Computed values

## Au₄LaBa in I-4m2, zinc replacing gold (site 1 of 2), site fraction 1/20
BEEF-vdW results
density of states within about 0.4 eV of the Fermi level: 0.587 states/eV per atom

## In₄SnMgSe₈ in R3m, neutral selenium monovacancy (next to 3 In and 1 Sn), 28-atom simulation cell
PBEsol results
density of states within about 0.4 eV of the Fermi level: 0.119 states/eV per atom

## TiNi2Si2 in I4/mmm, Al substituting for Si, 25% Al
HSE06 results
density of states within about 0.4 eV of the Fermi level: 0.522 states/eV per atom

## silver indium selenide (AgInSe₂) in R-3m, scandium replacing silver, site fraction 1/7
LDA results
density of states within about 0.4 eV of the Fermi level: 0.186 states/eV per atom

## molybdenum diphosphide (MoP₂) in Cmc2₁, antimony replacing molybdenum, site fraction 1/12
PBEsol results
density of states within about 0.4 eV of the Fermi level: 0.257 states/eV per atom

## In₂Zn₂PNO₂ in Pm
r2SCAN+D3(BJ) results
density of states within about 0.4 eV of the Fermi level: 0.064 states/eV per atom

## Ce3TiSb5 in P63/mcm, Bi substituting for Sb (8-fold site), 1 in 20
PBEsol results
density of states within about 0.4 eV of the Fermi level: 2.637 states/eV per atom
spin polarisation near the Fermi level: 52.08 %
net spin moment of the cell: 8.476 μB
largest spin moment on one atom: 0.604 μB

## AlTi₈ in I4/mmm
SOGGA results
density of states within about 0.4 eV of the Fermi level: 1.366 states/eV per atom

## Y3Fe2Ge7 in P2/m
mBEEF results
density of states within about 0.4 eV of the Fermi level: 0.560 states/eV per atom

## Pt₅Ba₈ in Amm2
HSE06 results
density of states within about 0.4 eV of the Fermi level: 0.494 states/eV per atom

## CoZr₆As₂ in P31m, neutral boron in an interstitial position, 27-atom simulation cell
r2SCAN+rVV10 results
density of states within about 0.4 eV of the Fermi level: 0.655 states/eV per atom

## CrMo₅W₂N₈ in P3m1
HSE06 results
density of states within about 0.4 eV of the Fermi level: 0.337 states/eV per atom

## Co2Pd9Au in P4/mmm, Mn substituting for Co, 1 in 8
PBEsol results
density of states within about 0.4 eV of the Fermi level: 1.249 states/eV per atom
spin polarisation near the Fermi level: -44.72 %
net spin moment of the cell: 29.23 μB
largest spin moment on one atom: 3.851 μB

## Ni₂RhHf in P4/mmm, neutral rhodium monovacancy, 32-atom simulation cell
r2SCAN results
density of states within about 0.4 eV of the Fermi level: 0.535 states/eV per atom
spin polarisation near the Fermi level: -43.23 %
net spin moment of the cell: 4.158 μB
largest spin moment on one atom: 0.299 μB

## Ni₄Co₇Fe in Cm
r2SCAN results
density of states within about 0.4 eV of the Fermi level: 0.891 states/eV per atom
spin polarisation near the Fermi level: -67.19 %
largest spin moment on one atom: 2.941 μB

## AgCoHf₄ in P4/mmm
PBEsol+SOC results
density of states within about 0.4 eV of the Fermi level: 0.729 states/eV per atom
largest spin moment on one atom: 0.651 μB
largest orbital moment on one atom, in size: 0.045 μB

## InSb₄Te₇ in P-3m1
MS0 results
density of states within about 0.4 eV of the Fermi level: 0.254 states/eV per atom

## Ge₄SiC in I-4m2
HSE06 results
density of states within about 0.4 eV of the Fermi level: 0.026 states/eV per atom

## Nb₆Si₅ in C2/c
HSE06 results
density of states within about 0.4 eV of the Fermi level: 0.412 states/eV per atom

## Cr₂WTa in P4/mmm, neutral nitrogen in an interstitial position, 32-atom simulation cell
r2SCAN results
density of states within about 0.4 eV of the Fermi level: 0.600 states/eV per atom

## In₂Ag₃La in P6₃/mmc
r2SCAN results
density of states within about 0.4 eV of the Fermi level: 0.359 states/eV per atom

## Ni3Sn2Sb2 in P1
r2SCAN+rVV10 results
density of states within about 0.4 eV of the Fermi level: 0.406 states/eV per atom

## Ag₄Au₃Mg₂ in C2/m, neutral native magnesium interstitial, 36-atom simulation cell
r2SCAN+SOC results
density of states within about 0.4 eV of the Fermi level: 0.260 states/eV per atom

## HfZr2Co3 in P-3m1, Sc substituting for Zr (site 1 of 3), 1 in 12
r2SCAN+rVV10 results
density of states within about 0.4 eV of the Fermi level: 0.502 states/eV per atom
spin polarisation near the Fermi level: 58.38 %
net spin moment of the cell: 16.6 μB
largest spin moment on one atom: 1.463 μB

## W₂K₄OCl₁₀ in Fmmm
PBEsol results
remark: doubtful: it relaxed to a cell whose proportions differ from the given one's by over 8%
density of states within about 0.4 eV of the Fermi level: 0.603 states/eV per atom

## AlCuCo in F-43m
AM05 results
density of states within about 0.4 eV of the Fermi level: 1.129 states/eV per atom

## In₈Cu₂AgNi in C222, cadmium replacing copper (next to 8 In and 2 Ni), site fraction 1/6
r2SCAN+rVV10 results
density of states within about 0.4 eV of the Fermi level: 0.368 states/eV per atom

## AlMg₃B₈ in P6/mmm, neutral boron antisite on the aluminum site, 48-atom simulation cell
PBEsol+D3 results
density of states within about 0.4 eV of the Fermi level: 0.204 states/eV per atom

## AuSc₂Mg in P4/mmm
TM results
density of states within about 0.4 eV of the Fermi level: 0.706 states/eV per atom

## Pt2AgGa2 in P4/mbm, neutral Pt vacancy, 30-atom cell
rev-vdW-DF2 results
density of states within about 0.4 eV of the Fermi level: 0.257 states/eV per atom

## pentatantalum trisilicide (Ta₅Si₃) in Fmmm, cadmium replacing silicon (10-fold site), site fraction 1/12
HSE03 results
density of states within about 0.4 eV of the Fermi level: 0.270 states/eV per atom

## Ta₂LaBa₃O₉ in P-3m1
r2SCAN+rVV10 results
density of states within about 0.4 eV of the Fermi level: 0.213 states/eV per atom